Simulation summary

formula & system & functional & ⁹¹Zr quadrupole coupling constant C$_{Q}$ [MHz] & N↑ − N↓ in the atom's Voronoi cell [electrons] \\
\hline
monoclinic zirconium dioxide & vacancy on the O sublattice adjacent to Al on the Zr site (V$_{\mathrm{O}}$–Al$_{\mathrm{Zr}}$), charge +2, spin 1/2, on the O site with 3 Zr at a mean 2.09 Å, about C1 symmetry, nucleus: Zr with 7 O at 2.04 to 2.28 Å, 4.73 Å from the atom with the most spin & r2SCAN on HSE06 geometries & -26.7 & 0.003 \\